Computed values

Q: What does PBE give for orthorhombic VWGe4 in F222?
A: The D(E) averaged from about 0.4 eV below to about 0.4 eV above E_F is 0.489 states/eV per atom, the near-E_F spin polarization is -2.17 % and the maximum atom-resolved spin moment is 0.550 Bohr magnetons.

Q: What does PBEsol give for the (101) surface of CuO in P42/mmc (10.1 Å film)?
A: The E_surf is 0.73 J/m².